ZrSe2 (zirconium diselenide) (C2/m)
functional: r²SCAN+D3(BJ)
lattice constant a: 6.558 Å
lattice constant b: 3.795 Å
lattice constant c: 6.690 Å

Ruddlesden–Popper Sr3Ti2O7, In atom occupying a Ti lattice site, 1 out of 8
functional: r2SCAN
lattice constant a: 3.936 Å
lattice constant c: 20.43 Å
mean distance from the doped site to its 6 nearest neighbours: 2.093 Å
change in volume per atom: 2.171 %

C2 N3 Nb2 Ta3 (P3m1)
functional: r2SCAN
lattice constant a: 2.986 Å
lattice constant c: 14.33 Å

Mg2SiO4 (Cmc21), Pt substituting for Si, 1 in 10
functional: r2SCAN
lattice constant a: 2.788 Å
lattice constant b: 9.410 Å
lattice constant c: 9.425 Å
mean distance from the doped site to its 6 nearest neighbours: 2.009 Å
change in volume per atom: 1.850 %